Simulation summary

Calculations on SnPdBaSi2 [I4mm, no. 107] (strained +4.5% in shear between [001] and [110]) with PBEsol (remark: without LO-TO splitting) yield a highest optical phonon frequency at Γ of 282 cm-1. Calculations on K2CaMgAs2 [P-4m2] with PBEsol (remark: without LO-TO splitting) yield a highest optical phonon frequency at Γ of 254 cm-1. With rVV10, we obtain for FeC4O4 [Ibam] (on the lattice of RuC4O4) (remark: without LO-TO splitting) a highest optical phonon frequency at Γ of 2084 cm-1. With r2SCAN, we obtain for Pd [R-3m, no. 166] (remark: without LO-TO splitting) a highest optical phonon frequency at Γ of 193 cm-1. With PET-OMAD-S (machine-learned potential), we obtain for ZrHfCO [P4/mmm, no. 123] (remark: without LO-TO splitting) a highest optical phonon frequency at Γ of 546 cm-1. With vdW-DF2, we obtain for CaB2GeO6 [R-3, no. 148] (remark: without LO-TO splitting) a highest optical phonon frequency at Γ of 1137 cm-1. With BLYP, we obtain for Sc3Ni2Hg [P4/mmm] (remark: without LO-TO splitting) a highest optical phonon frequency at Γ of 251 cm-1. Calculations on Al3InP3As [Pm, no. 6] (keeping the GaAl3P3As lattice) with GFN1-xTB (tight binding) (remark: without LO-TO splitting) yield a highest optical phonon frequency at Γ of 429 cm-1.